Calculated properties

Crystal & System & Theory & Remark & Result \\
\hline
pristine Mo(110) & band of the rock of CH3 bonded to three Mo (mixed with the torsion of CH3 bonded to three Mo; the lower in wavenumber of 2 such; one mode per cell) at the reacting site after the step AlMe3 → AlMe2* + Me*, simulation cell of 1.1 nm² & r2SCAN+rVV10 & not checked against measurements; the product may have lower forms & out-of-plane IR intensity per cell 0.0 km/mol \\
amorphous SiO2 with 4.1 F per nm² & Cl atom (bonded to Al) of intact adsorbed AlMe2Cl, coverage 0.69 per nm² & r2SCAN on r2SCAN+rVV10 geometries & one small patch, and a learned potential made the glass; the surface is metastable, as it has a lower form; at best metastable, as a reacted form is lower & Bader charge on Cl in the ground state -0.82 e; Q_Bader of Cl (final state, incl. core-hole charge) 0.01 e; change in adsorbate Bader electron population from the ground state to the core-hole state (overestimates electron transfer) 0.06 \\
hydroxylated monoclinic HfO2 (-111) facet with 2.3 terminal OH and 2.3 μ-OH groups per nm² & Ta atom (in C16H40N4Ta; bonded to 4 N, and to O of the surface) of reacted Ta(NtBu)(NEt2)3 (turned into C16H40N4Ta (with H from the slab, on O)), adsorbed at a surface density of 0.57 × 10¹⁴ per cm² & HSE06 ΔSCF on r2SCAN+rVV10 geometries & not checked against measurements; other products may be lower; less sure for a transition metal in a compound & core-level Ta 4f7/2 binding-energy shift (relative to Ta bonded to 4 N in gaseous Ta(NtBu)(NEt2)3) 0.44 eV \\
β-Si3N4(0001) with 6.0 Si-H per nm² alongside 6.0 NH per nm² & one impact of a neutral 25 eV Ar atom, normal incidence, aim point 0.1 Å from the highest-lying Si, line–atom distances 0.90 Å (H, 1.0 Å above top) and 0.10 Å (Si, 0.1 Å below top), 0 K slab & r2SCAN molecular dynamics & not checked against measurements; one trajectory, not a mean & exit energy of the reflected Ar 2.83 eV; scattered Ar energy normalized to its incident energy 11.3 %; outgoing angle of the reflected argon atom with respect to the surface normal 12 degrees; lab-frame scattering angle of reflected Ar w.r.t. its incident direction 168 degrees \\
polar orthorhombic (Pca21) ZrO2 with Ba on 3.12% of the cation sites and Nb on 6.25% of the cation sites & stress-free, one quasi-random Zr29Nb2BaO64 cell, uniform polarization reversal with oxygen crossing the cation planes, through Pbcm & HSE06 on r2SCAN+rVV10 geometries & not checked against measurements & energy barrier to polarisation reversal, ΔEb 141.1 meV per formula unit \\
Si2H6 adsorbed on Si-terminated NiSi2(111) precovered with 5.2 CH2CHCH2 per nm² & 1.15 nm² cell & rev-vdW-DF2 & this method missed its lab check on clean surfaces; the surface itself rearranges; the layer rearranges into a lower form than its reference; the search may have missed a lower arrangement of the layer & adsorption energy E_ads (negative = bound) -0.44 eV; E_ads − E_ads(clean surface), positive if weaker -0.08 eV \\
bare TiN(100) & Cl atom (bonded to Ti of the surface; one of 2 alike) of the adsorbed product of the step TiCl3* → TiCl2* + Cl* (earlier: TiCl4 dissociates at its bond to Cl), coverage 0.86 per nm² & r2SCAN ΔSCF on r2SCAN+rVV10 geometries & not checked against measurements; the product may have lower forms & ΔBE(Cl 2p3/2) vs. Cl bonded to Ti in TiCl4(g) (adsorbate-free surface work function Φ added) -5.38 eV; Cl 2p3/2 BE shift, initial-state part (adsorbate-free surface WF added, reference: Cl bonded to Ti in gas-phase TiCl4) -3.35 eV; electronic relaxation part of the work-function-corrected chlorine 2p3/2 XPS shift vs. Cl attached to Ti in TiCl4 vapour (Φ of the adsorbate-free surface added) -2.03 eV \\
oxygen vacancy near the a-Al2O3/a-SiO2 interface & 0.5 Å into the amorphous Al2O3 from interface 2, total charge +1, reaction: H in the O vacancy → the vacancy + H on a nearby anion & r2SCAN + transition-state theory with a kT/h prefactor & one path at one site in one model; not checked against measurements & log10 of the ZPE-corrected forward rate constant in s⁻¹ at 125 °C -16.3; log10 of the ZPE-corrected forward rate constant in s⁻¹ at 400 °C -4.1; zero-point-corrected log10 of the reverse reaction rate in s⁻¹ at 125 °C -0.4; zero-point-corrected log10 of the reverse reaction rate in s⁻¹ at 400 °C 5.3 \\